Task: estimate the DFT-r2SCAN result for an O atom (bonded to 2 Ga and 1 Zn; 2.85 Å from the defect) at an O vacancy (charge +2; the missing O was bonded to 1 Ga and 2 Zn; nearest metals Ga at 2.0 Å, Ga at 3.0 Å, Zn at 3.0 Å, Zn at 3.0 Å and Ga at 3.1 Å) in a-InGaZnO$_{4}$ model prepared by cooling at 270 K/ps (remark: such values missed their lab check; a learned potential made the glass; includes a lasting rearrangement of the glass).
Answer: quadrupole coupling C_Q of ¹⁷O 5.20 MHz and field-gradient asymmetry η 0.53